DFT results

With DFT (r2SCAN), we obtain for CoMo2B2 (Immm) a formation energy of -0.5 eV per atom.
With DFT (r2SCAN), we obtain for Ga12Pt7Sr2 (P-6) a formation energy of -0.7 eV per atom.
With hybrid DFT (HSE06), we obtain for La8HoSc7O24 (P-1) (no spin) a formation energy of -3.7 eV per atom.
With DFT (r2SCAN), we obtain for Ti2ZrC3 (P-3m1) a formation energy of -0.9 eV per atom.
With r2SCAN+rVV10, we obtain for CaPr2Te4 (P2/m) a formation energy of -1.7 eV per atom.
Calculations on RuNiSc (Imma) with DFT (r2SCAN) yield a formation energy of -0.4 eV per atom.
With DFT (r2SCAN), we obtain for Ga2AsSe (P4/mmm) a formation energy of -0.3 eV per atom.
Calculations on CdBeGe2P4 (I-4) with DFT (r2SCAN) yield a formation energy of -0.2 eV per atom.
Calculations on Ga2Zn3CdAg2S8 (P1) with hybrid DFT (HSE06) yield a formation energy of -0.8 eV per atom.
With DFT (r2SCAN), we obtain for Zr3GeSi (Cmmm) a formation energy of -0.9 eV per atom.
Calculations on Sn4CaLi2 (I4/mmm) with DFT (r2SCAN) yield a formation energy of -0.4 eV per atom.
With DFT (r2SCAN), we obtain for MnAl7Ru8O32 (P-1) a formation energy of -1.9 eV per atom.
With r2SCAN+rVV10, we obtain for Zn2AgBO4 (Pmn21) a formation energy of -1.7 eV per atom.
With DFT (r2SCAN), we obtain for Ga3RhY3 (Cmcm) a formation energy of -0.8 eV per atom.
Calculations on AuAgSe (Cmcm) with r2SCANh yield a formation energy of -0.1 eV per atom.
Calculations on BeHg3Te4 (I-42m) with r2SCAN+rVV10 yield a formation energy of -0.2 eV per atom.
With r2SCAN+U, we obtain for MoLaO4 (C2/c) a formation energy of -2.9 eV per atom.
With r2SCANh, we obtain for Rh2Ge (Pnma) a formation energy of -0.6 eV per atom.
Calculations on Al3ZnSr2 (Cm) with DFT (r2SCAN) yield a formation energy of -0.3 eV per atom.
With DFT (r2SCAN), we obtain for Pt5Ba2Ge3 (Ibam) a formation energy of -0.8 eV per atom.
With DFT (r2SCAN), we obtain for Ni2NaO4 (Pc) a formation energy of -1.3 eV per atom.
With r2SCAN+U, we obtain for MoW12Sc11O48 (P2/m) a formation energy of -2.9 eV per atom.
Calculations on Au2CdGeSe2S2 (C2) with r2SCAN+rVV10 yield a formation energy of -0.3 eV per atom.
With r2SCAN+rVV10, we obtain for CoFe3Nb2 (P63/mmc) a formation energy of 0.0 eV per atom.
With DFT (r2SCAN), we obtain for Nb36CdSr5O96 (C2) a formation energy of -2.9 eV per atom.
With r2SCANh, we obtain for half-Heusler BiCoZr a formation energy of -0.4 eV per atom.
Calculations on Sn8Ge7WF48 (Fmmm) with r2SCAN0 yield a formation energy of -2.6 eV per atom.
With r2SCAN+rVV10, we obtain for Cd4Ag8Si4Te7Se8S (P1) a formation energy of -0.3 eV per atom.
With r2SCAN0, we obtain for Ca8Pt7SnF48 (R-3) a formation energy of -2.8 eV per atom.
Calculations on V2SiO4 (C2/m) with r2SCAN+U yield a formation energy of -2.3 eV per atom.
With HSE06+D3, we obtain for MgIn2Se4 (magnesium indium selenide) (R-3m) a formation energy of -0.9 eV per atom.
With DFT (r2SCAN), we obtain for CuNiBa6 (P-31c) a formation energy of 0.0 eV per atom.